formula & symmetry & system & method & result \\
\hline
Mn$_{2}$CoGa & Imm2 & - & r2SCAN, from the optical spectrum & free-carrier plasma frequency ω$_{p}$ 2.22 eV \\
CaCu$_{2}$Si & P6$_{3}$/mmc & - & r2SCAN & net spin moment 0.00 Bohr magnetons per atom \\
AgZn$_{2}$GaSe$_{4}$ & I$\bar{4}$2m & - & r2SCAN & lattice thermal conductivity κ$_{a}$ at 300 K from r2SCAN BTE calculations 3.20 W/mK; phonon thermal conductivity along b at 300 K from r²SCAN Boltzmann transport calculations 3.20 W/mK; κ$_{L}$ along c at 300 K (r2SCAN-BTE) 3.01 W/mK; Λ at κ$_{cum}$/κ$_{L}$ = 0.5 (r2SCAN phonon BTE, 300 K) 68.1 nm; isotopically pure average lattice thermal conductivity at 300 K (r2SCAN, BTE) 3.18 W/mK; 4-phonon to total scattering rate ratio for heat-carrying modes (phonon BTE, r2SCAN, 300 K) 20.8 % \\
PtAg7 & Fm-3m & (331) surface & r2SCAN & surface formation energy 1.16 J m-2 \\
chalcopyrite CaGeN$_{2}$ & - & - & HSE06 & calculated direct gap E$_{g}$^dir 4.09 eV; calculated band gap with SOC 4.09 eV; density ρ 4.44 g/cm3; formation energy ΔE$_{cp}$ relative to the most competing phases 9 meV atom⁻¹ \\
Ta & Im$\bar{3}$m & - & the Boltzmann equation for a metal (on r2SCAN's electron-phonon coupling, with PBEsol's spin-orbit correction) & electronic mean free path ℓ at T = 300 K from r²SCAN, with any spin–orbit coupling correction included 3.2 nm; r2SCAN electron-phonon resistivity at 300 K, SOC-corrected where applicable 14.95 uOhm cm; ρ(300 K) for 8 nm × 8 nm wire (r2SCAN, SOC-corrected where applicable) 20.6 uOhm cm; Drude transport lifetime τ$_{tr}$ at T = 300 K 4.34 fs; ρ$_{max}$/ρ$_{min}$ over directions (r2SCAN, SOC-corrected where applicable) 1.00; minimum over directions of the phonon-limited resistivity ρ at 300 K (r2SCAN, with SOC correction if any) 14.95 uOhm cm \\
AlGeTe & R-3m & - & DD-RSH-CAM with spin-orbit coupling & offset of the lowest direct gap above the band gap calculated with DD-RSH-CAM 0.00 eV \\
YIn$_{3}$N$_{4}$ & Cm & - & Boltzmann equation in r2SCAN & off-diagonal share of κ$_{lat}$ at 300 K with the r2SCAN meta-GGA 0.16 %; max/min LTC anisotropy at 300 K (DFT-r2SCAN + BTE) 1.42; minimum over directions of the lattice thermal conductivity κ$_{l}$ at 300 K from r2SCAN Boltzmann transport 38.52 W/mK; mean phonon Γ/ω (r2SCAN, 300 K) 0.3 %; orientation-averaged phonon thermal conductivity at 300 K from r²SCAN Boltzmann transport calculations 45.73 W/mK \\
KScW$_{2}$O$_{8}$ & P$\bar{3}$m1 & - & G0W0 with the Bethe-Salpeter equation (from r2SCAN) & calculated optical gap E$_{opt}$ from G_0W_0 plus the Bethe-Salpeter equation 5.23 eV; G0W0-BSE energy of the first direct exciton 5.26 eV; calculated binding energy of the exciton associated with the optical gap 1.78 eV \\
YPt2Zn4 & P42/mnm & (310) surface & r2SCAN & surface formation energy 1.29 J m-2 \\
Li$_{2}$Ti$_{4}$O$_{9}$ & P$\bar{3}$c1 & - & GW (G0W0@r2SCAN) & calculated band gap 4.87 eV \\
La3YSc4O12 & Pm & (001) surface & r2SCAN & surface formation energy 1.28 J m-2 \\
chalcopyrite ZnGeP$_{2}$ & - & - & AMSET without the carriers' screening of phonons (r2SCAN's bands fitted to HSE06's, with spin-orbit coupling) & hole mobility at 600 K (AMSET) 115 cm²/Vs; Seebeck coefficient calculated with AMSET at 600 K and a hole concentration of 10¹⁹ cm⁻³ 410 μV/K; AMSET-calculated p-type mobility at 600 K along the axis with the second-highest mobility 110 cm²/Vs; Fröhlich scattering rate for holes in the pristine material at 600 K 29.1 per ps; fraction of hole scattering due to polar phonons in the pure crystal at 600 K 86 %; AMSET-predicted p-type electrical conductivity at a carrier density of 10¹⁹ cm⁻³ and T = 600 K 106 S/cm \\
PrCrB$_{4}$ & Pbam & - & r2SCAN & shear modulus μ 181 GPa; E 410 GPa \\
InIrO$_{4}$ & P2$_{1}$/c & - & r2SCAN & bulk modulus 205 GPa \\
AgCd$_{2}$AlS$_{4}$ & I$\bar{4}$2m & - & r2SCANh & formation energy per atom -0.90 eV/atom \\